Simulation summary

Co₃PdGe₄ (cobalt palladium germanide) (space group C2/m) | r²SCAN | mean bond length between the Pd site and its 10 nearest neighbours: 2.606 Å
Pt₃PdGe₄ (platinum palladium germanide) (space group Pm) | r²SCAN | mean bond length between the Pd site and its 10 nearest neighbours: 2.749 Å